Simulation summary

Formula; Space group; System; Method; Mean atomic volume [Å3/atom]
Cd2Sn2As2BiSb; C2; uniaxial [100] strain of +2.4%; r2SCAN+SOC; 32.5
yttrium osmium germanide YOsGe3; I4mm; -; MS2; 19.0